Task: estimate the r²SCAN result for Ac$_{3}$Cu$_{4}$Ge$_{4}$ (Immm).
Answer: theoretical density 8.55 g cm⁻³, E$_{compound}$ − E$_{competing}$ phases 90 meV atom⁻¹, energy of cohesion 4.31 eV/atom and total DOS at the Fermi energy 0.26 per eV per atom

Task: estimate the r²SCAN result for V$_{3}$Ni$_{4}$Pt$_{2}$ (Immm).
Answer: bulk modulus B 246 GPa

Task: estimate the r2SCAN+rVV10 result for HgBe$_{2}$Te$_{3}$ (Cc).
Answer: calculated smallest valence-to-conduction band separation at the same k-point 1.83 eV

Task: estimate the GGA-PBEsol result for Zr$_{5}$CTe$_{3}$ (Pnma).
Answer: theoretical density 6.01 g cm⁻³, E$_{compound}$ − E$_{competing}$ phases 105 meV atom⁻¹ and total DOS at the Fermi energy 0.75 per eV per atom

Task: estimate the r2SCAN+U result for TiVO$_{4}$ (I4$_{1}$md).
Answer: IR intensity of the strongest mode 7353 km/mol per formula unit, volume-normalized sum of all IR mode intensities 258.96 km/mol per Å³, IR intensity ratio I$_{max}$/ΣI 47 % and highest Γ-point phonon frequency without LO–TO splitting 819 cm^-1

Task: estimate the r2SCAN+U result for Mg$_{35}$Mn$_{4}$GeO$_{40}$ (Cm).
Answer: theoretical density 3.86 g cm⁻³ and E$_{compound}$ − E$_{competing}$ phases 39 meV atom⁻¹

Task: estimate the r²SCAN result for KVO$_{3}$·H$_{2}$O (P2$_{1}$2$_{1}$2$_{1}$).
Answer: shear modulus μ 16 GPa and E-modulus 41 GPa

Task: estimate the HSE result for KCuGeS3 (P2221).
Answer: calculated smallest valence-to-conduction band separation at the same k-point 2.21 eV and calculated E$_{gap}$ with SO coupling 2.19 eV

Task: estimate the r2SCAN+rVV10 result for neptunium sesquitelluride (Np$_{2}$Te$_{3}$) (R$\bar{3}$m).
Answer: theoretical density 7.73 g cm⁻³, E$_{compound}$ − E$_{competing}$ phases 135 meV atom⁻¹ and energy of cohesion 4.72 eV/atom

Task: estimate the r2SCAN+rVV10 result for RbLaGeSeS$_{3}$ (P2$_{1}$).
Answer: magnetization M 0.00 μ_B/atom

Task: estimate the r²SCAN result for a (100)-oriented Ge$_{2}$SeS$_{2}$ surface (P2$_{1}$/c).
Answer: specific surface energy 0.04 J/m2

Q: What does r2SCAN+D4 give for ZrSb$_{3}$ (P2$_{1}$/m)?
A: The enthalpy of formation is -0.44 eV/atom.

Q: What does HSEsol give for MgCdZn$_{2}$Te$_{4}$ (I$\bar{4}$2m)?
A: The calculated energy gap is 2.16 eV.

Task: estimate the r2SCAN+U result for LiCrSiO$_{4}$ (Imma).
Answer: magnetization M 0.00 μ_B/atom

Q: What does r²SCAN give for TmHfN2 (Fd-3m) (remark: 4f moments left out)?
A: The magnetization M is 0.00 μ_B/atom.

Q: What does r²SCAN give for SrLa4Al6O16 (Pm)?
A: The theoretical density is 5.45 g cm⁻³, the E$_{compound}$ − E$_{competing}$ phases is 112 meV atom⁻¹ and the energy of cohesion is 6.56 eV/atom.